Calculated properties

| compound | case | method | remark | activation barrier (from the adsorbed state) [eV] | transition-state energy (relative to the separated reactants) [eV] | reverse barrier [eV] |
|---|---|---|---|---|---|---|
| adsorbate-free Ge(001)-(2×1) | reaction AsH3(g) → AsH2* + H* (dissociative adsorption; AsH2 goes to the Si atom and H to the Ge atom) at the two atoms of one dimer (bare Ge and bare Si), 2.56 nm² surface cell | HSE06-D3(BJ)//r2SCAN+rVV10 | r2SCAN+rVV10 missed its lab check on barriers | 0.73 | -0.37 | 1.71 |